r²SCAN+U gives Ba<sub>4</sub>Mn<sub>3</sub>ThO<sub>12</sub> (R-3m, #166) a mean atoms-in-molecules (AIM) basin volume for Ba of 22.9 Å3, a mean atoms-in-molecules (AIM) basin volume for Mn of 6.6 Å3, a mean atoms-in-molecules (AIM) basin volume for Th of 16.9 Å3 and a mean atoms-in-molecules (AIM) basin volume for O of 13.2 Å3.
r²SCAN predicts that Ba<sub>6</sub>Pd<sub>5</sub>O<sub>15</sub> (C2, #5) has a mean atomic volume of 15.4 A^3/atom.
HSE predicts that HoErAc<sub>2</sub>O<sub>6</sub> (P2<sub>1</sub>/c, #14) (remark: 4f levels left out) has a calculated bandgap of 5.84 eV.
r²SCAN predicts that Rh<sub>2</sub>CuSb (I4/mmm, #139) has a Rh 4d orbital occupancy per atom of 8.6, an occupied Rh 4d band center relative to the Fermi level of -2.76 eV, a Cu 3d orbital occupancy per atom of 9.8, an occupied Cu 3d band center relative to the Fermi level of -2.75 eV, a Sb 5s orbital occupancy per atom of 1.5 and an occupied Sb 5s band center relative to the Fermi level of -11.13 eV.